DFT results

Calculations on the reaction OH* + CF3COOH → O2CCF3* + H2O on methylated amorphous SiO2 with 2.8 Si-CH3/nm² and 1.4 OH/nm² (model of SiOCH) (1.45 nm² slab cell, gas phase at 10 Pa) with transition-state theory on rev-vdW-DF2//r2SCAN+rVV10 (remark: this method missed its lab check on sticking probabilities; one patch of a glass that a learned potential made; the slab may have a lower form) yield an Arrhenius activation energy of the reaction from the adsorbed state at 250 °C of 1.05 eV, a log10 of the surface reaction rate constant relative to the adsorbed state, k in s⁻¹, T = 250 °C of 2.1, a log10 of the reverse rate constant in s⁻¹ at 250 °C of 5.2 and a log10 γ (γ = reaction probability per collision) at 250 °C of -9.1.
With transition-state theory on r2SCAN+rVV10, we obtain for the reaction HfCp(NMe2)3 → C11H22HfN3* + H* (by C-H scission; HfCp(NMe2)3 = (cyclopentadienyl)tris(dimethylamido)hafnium) at a full inhibitor layer of trimethoxy(propyl)silane (bound by Si(nPr)(OMe)3 → SiC5H13O2* + CH2O* + ½ H2; 2.0 per nm²), less one molecule per cell, on W (110), bare (1.48 nm² slab cell, gas phase at 10 Pa) (remark: not checked against measurements; the reference layer relaxed to a lower form; with estimated vibrations) an Arrhenius activation energy of the reaction from the adsorbed state at 250 °C of 0.55 eV, a log10 of the frequency factor for reaction of the adsorbed molecule in s⁻¹ at 250 °C of 13.1, a log10 of the surface reaction rate constant relative to the adsorbed state, k in s⁻¹, T = 250 °C of 7.8, a log10 of the reverse rate constant in s⁻¹ at 250 °C of 1.6 and a log10 γ (γ = reaction probability per collision) at 250 °C of 0.0.
With transition-state theory on ωB97M-V//r2SCAN+rVV10, we obtain for the reaction O-H* + Hf(NMe2)4 → O-Hf(NMe2)3* + HNMe2 (Hf(NMe2)4 = tetrakis(dimethylamido)hafnium) at a full inhibitor layer of (dimethylamino)trimethylsilane (bound by SiMe3(NMe2) + H* → SiC3H9* + C2H7N; 2.5 per nm²) on a-HfO2 slab with 6.7 surface OH per nm² (1.19 nm² slab cell, gas phase at 10 Pa) (remark: not checked against measurements; one patch of a glass that a learned potential made; the top may be a constrained point on the way into the layer; with estimated vibrations) an Arrhenius activation energy of the reaction from the adsorbed state at 250 °C of 1.67 eV, a log10 of the surface reaction rate constant relative to the adsorbed state, k in s⁻¹, T = 250 °C of -6.3 and a log10 γ (γ = reaction probability per collision) at 250 °C of -15.8.
With transition-state theory on ωB97M-V//r2SCAN+rVV10, we obtain for the reaction O-H* + HfCl4 → O-HfCl3* + HCl at a full inhibitor layer of (dimethylamino)trimethylsilane (bound by SiMe3(NMe2) + H* → SiC3H9* + C2H7N; 2.0 per nm²) on β-Si3N4(0001) surface with OH and NH densities of 6.0 and 6.0 nm⁻², respectively (1.50 nm² slab cell, gas phase at 10 Pa) (remark: not checked against measurements; from a constrained structure, not a true saddle; the slab has a lower form; with estimated vibrations) an Arrhenius activation energy of the reaction from the adsorbed state at 250 °C of 1.09 eV, a log10 of the surface reaction rate constant relative to the adsorbed state, k in s⁻¹, T = 250 °C of 1.1 and a log10 γ (γ = reaction probability per collision) at 250 °C of -12.6.
Calculations on the reaction Hf(OtBu)4 → C16H35HfO4* + H* (by C-H scission; Hf(OtBu)4 = tetrakis(tert-butoxo)hafnium) at a full inhibitor layer of 3-hexyne (bound by hexyne → C6H9* + ½ H2; 3.2 per nm²) on Ru (0001), bare (1.57 nm² slab cell, gas phase at 10 Pa) with transition-state theory on optB88-vdW//r2SCAN+rVV10 (remark: not checked against measurements; an unconfirmed saddle; the inhibitors move aside, over an unknown barrier; with estimated vibrations) yield an Arrhenius activation energy of the reaction from the adsorbed state at 250 °C of 2.31 eV, a log10 of the surface reaction rate constant relative to the adsorbed state, k in s⁻¹, T = 250 °C of -10.9, a log10 of the reverse rate constant in s⁻¹ at 250 °C of 6.2 and a log10 γ (γ = reaction probability per collision) at 250 °C of -20.2.